First-principles data

tetragonal WPr$_2$C$_2$ (space group P4$_2$/mnm) was studied in r2SCAN, where its E$_{form}$ equals -0.25 eV atom⁻¹. Pr2MoB2O9 (space group P-1) was studied in r²SCAN+rVV10, where its shear elastic modulus equals 38 GPa and its Young's modulus equals 101 GPa. Within r²SCANh, anti-K2NiF4-type Ca$_4$As$_2$O is found to have a low-frequency dielectric constant of 22.2. Within AMSET without the carriers' screening of phonons (r²SCAN's bands fitted to HSE06's, with spin-orbit coupling), orthorhombic GaZnAgS$_3$ (space group C222$_1$) (temperature: 600, bands: hse06, carriers: holes, doping: 19) is found to have a hole mobility at 600 K (AMSET) of 4 cm²/(V s), a hole drift mobility along the second-best axis at T = 600 K from AMSET of 5 cm²/(V s), a polar optical phonon (POP) fraction of intrinsic hole scattering at 600 K of 94 %, a 1/τ$_{POP}$ (holes, pure crystal, 600 K) of 233.7 per ps, a μ$_h$ (p = 10¹⁹ cm⁻³, 600 K, AMSET) of 4 cm²/(V s) and an AMSET electrical conductivity at 600 K for a hole concentration of 10¹⁹ cm⁻³ of 6 S/cm. ScTa(PO4)2(SO4) (space group Cc) was studied in r2SCAN, where its calculated E$_P$ at the smallest direct gap equals 0.05 eV. Within r2SCAN, tetragonal SnZrDy (space group P4/nmm) is found to have a density of 7.88 g/cm^3, an energy relative to the most stable decomposition products of -12 meV atom⁻¹ and a N(E$_F$) of 0.65 per eV per atom. sulvanite Cu3NbS4 (space group P-43m) was studied in r2SCAN, where its optical dielectric constant calculated with r2SCAN equals 6.12. Within r2SCAN, orthorhombic Hf$_2$MgN$_3$(150) (space group Immm) is found to have a surface energy σ of 1.86 J m-2. a (10-11)-oriented BaHfO9Si3 surface (space group P-6c2) was studied in r2SCAN, where its surface energy σ equals 1.55 J m-2. Within r2SCAN, the (101) surface of chalcopyrite AgAlS2 (space group I-42d) is found to have a surface energy σ of 0.54 J m-2. rhombohedral NiCaF$_6$ (space group R-3) was studied in r²SCAN+U+rVV10, where its magnetization M equals 0.00 μB per atom. Within r2SCAN, Cu2AlBS4 (space group I-4) is found to have an E$_{form}$ of -0.70 eV atom⁻¹. face-centered cubic yttrium(100) was studied in r2SCAN, where its work function Φ equals 2.69 eV. In the lab, Y (hcp, P63/mmc) shows a work function of 3.1 eV (polycrystal). Within r2SCAN, Sr2Al6O11 (space group Pnnm) is found to have a calculated band gap E$_g$ of 4.93 eV. orthorhombic ZnCaBaP$_2$ (space group Cmc2$_1$) was studied in r2SCAN, where its optical dielectric constant calculated with r2SCAN equals 8.84. Within Boltzmann equation in PET-OMat, on a structure that the potential relaxed and DFT didn't, tetragonal ScMn$_2$O$_6$ (space group P4$_2$/mnm) (temperature: 300) (remark: without scattering by electrons or spins) is found to have a MLIP-BTE ⟨κ$_{lat}$⟩ at room temperature of 9.92 W/(m K), a largest eigenvalue of the κ$_l$ tensor at room temperature (MLIP + BTE) of 11.08 W/(m K), a Boltzmann-transport lattice thermal conductivity κ$_l$ along the poorest-conducting direction at room temperature from a machine-learned force field of 9.34 W/(m K), a highest-to-lowest directional ratio of lattice thermal conductivity κ$_l$ at room temperature obtained by solving the BTE with a machine learning potential (MLP) of 1.19, an isotopically pure mean κ$_L$ at room temperature (MLIP, BTE) of 9.93 W/(m K) and a κ$_L$ along a at room temperature (MLIP, BTE) of 9.34 W/(m K).